Simulation summary

Al2O3 (No. 167), corundum phase, relaxed shear deformation on the (0001) plane in the [-1100] direction
functional: r2SCAN
distance between the Al-O neighbours that the load stretches most (at 17.5% shear strain): 2.270 Å